First-principles data

Compound; Space group; Functional; Remark; Result
Ge3Si11; R3m; PET-OMAD-S (machine-learned potential); -; "elastic constant C44 42.77 GPa; Poisson's ratio (Hill average) 0.257; Vickers hardness (empirical estimate) 7.280 GPa; longitudinal speed of sound in a polycrystal 6.958 km/s; transverse speed of sound in a polycrystal 3.978 km/s; elastic Debye temperature 480.8 K"
InScO3; P63/mmc; PET-OMAD-S (machine-learned potential); -; "elastic constant C44 64.22 GPa; Poisson's ratio (Hill average) 0.328; longitudinal speed of sound in a polycrystal 6.679 km/s; transverse speed of sound in a polycrystal 3.378 km/s; elastic Debye temperature 482.8 K"
AlNi2Cu3; P6/mmm; PET-OMat-S (machine-learned potential); -; "elastic constant C44 47.38 GPa; Poisson's ratio (Hill average) 0.324; longitudinal speed of sound in a polycrystal 5.532 km/s; transverse speed of sound in a polycrystal 2.826 km/s; elastic Debye temperature 402.3 K"
platinum(II) sulfide; P42/mmc; PET-OMAD-S (machine-learned potential); -; "elastic constant C44 26.37 GPa; Poisson's ratio (Hill average) 0.399; longitudinal speed of sound in a polycrystal 4.110 km/s; transverse speed of sound in a polycrystal 1.683 km/s; elastic Debye temperature 215.3 K"
Ag2CdSnTe4; I-42m; GGA-PBEsol; -; "elastic constant C44 19.19 GPa; Poisson's ratio (Hill average) 0.363; longitudinal speed of sound in a polycrystal 3.213 km/s; transverse speed of sound in a polycrystal 1.488 km/s; elastic Debye temperature 155.9 K"
Pd5AgSe; P4/mmm; HSE; -; "elastic constant C44 42.07 GPa; Poisson's ratio (Hill average) 0.363; longitudinal speed of sound in a polycrystal 4.329 km/s; transverse speed of sound in a polycrystal 2.007 km/s; elastic Debye temperature 266.2 K"
Ba2HfS2Te2; I4/mmm; GGA-PBEsol; -; "elastic constant C44 13.22 GPa; Poisson's ratio (Hill average) 0.284; longitudinal speed of sound in a polycrystal 3.750 km/s; transverse speed of sound in a polycrystal 2.059 km/s; elastic Debye temperature 219.5 K"
ScIrZn2; I4/mmm; PET-OMAD-S (machine-learned potential); -; "elastic constant C44 102.5 GPa; Poisson's ratio (Hill average) 0.311; longitudinal speed of sound in a polycrystal 4.668 km/s; transverse speed of sound in a polycrystal 2.446 km/s; elastic Debye temperature 331.6 K"
TiP2S6; R3; PET-OMAD-S+D3(BJ) (machine-learned potential); -; "elastic constant C44 16.42 GPa; Poisson's ratio (Hill average) 0.157"
magnesium boron nitride; P4/mmm; MACE-MPA-0 (machine-learned potential); -; "elastic constant C44 33.63 GPa; Poisson's ratio (Hill average) 0.269"
Rb2AgIrCl6; I4/m; PET-MAD-S 1.6 (machine-learned potential); -; "elastic constant C44 5.07 GPa; Poisson's ratio (Hill average) 0.407; longitudinal speed of sound in a polycrystal 3.126 km/s; transverse speed of sound in a polycrystal 1.238 km/s; elastic Debye temperature 141.4 K"
Ti2ZrC; P63/mmc; PET-OMAD-S (machine-learned potential); -; "elastic constant C44 29.87 GPa; Poisson's ratio (Hill average) 0.311; longitudinal speed of sound in a polycrystal 5.786 km/s; transverse speed of sound in a polycrystal 3.030 km/s; elastic Debye temperature 407.2 K"
AlGa4P4Sb; R3m; GGA-PBEsol; -; "elastic constant C44 37.70 GPa; Poisson's ratio (Hill average) 0.264; Vickers hardness (empirical estimate) 6.315 GPa; longitudinal speed of sound in a polycrystal 5.560 km/s; transverse speed of sound in a polycrystal 3.150 km/s; elastic Debye temperature 373.7 K"
Ga4BP4Sb; R3m; PET-OMAD-S (machine-learned potential); -; "elastic constant C44 37.22 GPa; Poisson's ratio (Hill average) 0.291; Vickers hardness (empirical estimate) 5.769 GPa; longitudinal speed of sound in a polycrystal 5.361 km/s; transverse speed of sound in a polycrystal 2.908 km/s; elastic Debye temperature 357.8 K"
Ru3Sb2; P-3m1; MACE-MPA-0 (machine-learned potential); -; "elastic constant C44 64.87 GPa; Poisson's ratio (Hill average) 0.313; longitudinal speed of sound in a polycrystal 5.099 km/s; transverse speed of sound in a polycrystal 2.660 km/s; elastic Debye temperature 338.8 K"
Ta2Nb2GeSi; P4mm; SevenNet-0 (machine-learned potential); doubtful: the cell is unstable against strain in DFT; "elastic constant C44 54.79 GPa; Poisson's ratio (Hill average) 0.412"